A (11-20)-oriented surface of Al2NP (space group P3m1) (thickness t = 7.0 Å) was studied in r2SCAN meta-GGA (remark: doubtful: it includes the strain energy of another functional's geometry), where its surface energy equals 0.47 J/m².
The (100) surface of IrNiSi2 (space group Pmn21) (7.0 Å film) was studied in PET-OMAD-S (machine-learned potential), where its surface energy equals 2.17 J/m².
Within DFT (PBEsol), a (100)-oriented surface of Mg4ZnO5 (space group C2/m) (thickness t = 12.9 Å) is found to have a surface energy of 3.09 J/m².
A (111)-oriented surface of vacancy-ordered double perovskite Rb2TiCl6 (thickness t = 5.7 Å) was studied in DFT (PBEsol), where its surface energy equals 0.07 J/m².
The (100) surface of WMoIn2As2 (space group C2/m) (9.3 Å film) was studied in DFT (PBEsol), where its surface energy equals 0.49 J/m².
The (100) surface of GaPO4 (space group I-4) (10.0 Å film) was studied in DFT-LDA (remark: doubtful: it includes the strain energy of another functional's geometry), where its surface energy equals 1.01 J/m².
A (11-20)-oriented surface of InGaNAs (space group P3m1) (thickness t = 3.8 Å) was studied in PET-MAD-S 1.6 (machine-learned potential), where its surface energy equals 0.48 J/m².
Within DFT (PBEsol), a (11-20)-oriented surface of ZrVWC2 (space group R3m) (thickness t = 6.2 Å) is found to have a surface energy of 3.13 J/m².
A (0001)-oriented surface of SnO2 (space group P3_221) (thickness t = 14.6 Å) was studied in RPBE+D3 (remark: doubtful: it includes the strain energy of another functional's geometry), where its surface energy equals 0.77 J/m².
Within DFT (PBE), a (110)-oriented surface of RuCuAl2 (space group P4/mmm) (thickness t = 10.7 Å) (remark: doubtful: it includes the strain energy of another functional's geometry) is found to have a surface energy of 1.56 J/m².
A (0001)-oriented surface of A-La2O3 (thickness t = 6.2 Å) was studied in DFT (PBE), where its surface energy equals 0.64 J/m².
A (11-20)-oriented surface of wurtzite ZnTe (thickness t = 10.7 Å) was studied in DFT (PBE) (remark: doubtful: it includes the strain energy of another functional's geometry), where its surface energy equals 0.20 J/m². Experiment gives ZnTe (F-43m) a surface energy of 0.56 J/m² ((110) face, fracture energy, fracture experiments).
Within MACE-MPA-0 (machine-learned potential), a (001)-oriented surface of Ni3Sn4 (space group C2/m) (thickness t = 9.9 Å) is found to have a surface energy of 0.84 J/m².
A (001)-oriented surface of CoNiAs2 (space group Pnnm) (thickness t = 5.4 Å) was studied in CHGNet 0.3.0 (machine-learned potential), where its surface energy equals 0.89 J/m².
The (11-20) surface of YSeH (space group P-6m2) (7.6 Å film) was studied in DFT (PBEsol), where its surface energy equals 1.18 J/m².
A (100)-oriented surface of LiBeAs (space group P4/nmm) (thickness t = 9.4 Å) was studied in PET-MAD-S 1.6+D3(BJ) (machine-learned potential), where its surface energy equals 0.94 J/m².